[r²SCAN+rVV10] In:HfO2 in the antipolar Pbca phase, 6.25 cation% In, with compensating V_O on 1.56% of O sites, epitaxially strained to the (001) plane of the polar phase at +2% biaxial strain, in its own lowest-energy orientation, single Hf30In2O63 SQS: effective coordination number around In = 6.3, d_mean(In), bond length = 2.202 Å, effective coordination number around Hf = 6.7, d_mean(Hf), bond length = 2.142 Å, effective coordination number around O = 3.4, d_mean(O), bond length = 2.144 Å